First-principles data

formula, symmetry, case, theory, remark, result
β-Ga₂O₃, "C2/m, No. 12", titanium–aluminum defect pair (Ti_Ga–Al_Ga), PBE0, -, Eb for Al_Ga[0] + Ti_Ga[+] → (Al_Ga-Ti_Ga)[+] (positive if bound) 0.01 eV; Eb for Al_Ga[0] + Ti_Ga[0] → (Al_Ga-Ti_Ga)[0] (positive if bound) 0.03 eV
monoclinic ZrO₂, -, fluorine–carbon defect pair (F_O–C_O), HSE06, the host may rearrange around C_O(+4), Eb for C_O[4+] + F_O[+] → (C_O-F_O)[5+] (positive if bound) -0.12 eV